Calculated properties

c-BN, Co_B center, charge 0, spin 1, about Cs symmetry, nucleus: B with 4 N at 1.55 to 1.58 Å, 2.58 Å from the atom with the most spin, mean of 2 alike by hybrid DFT (HSE06) => quadrupole coupling eQVzz/h of ¹¹B -0.21 MHz, field-gradient asymmetry η 0.75, net spin on the atom (in its Voronoi cell) 0.002 electrons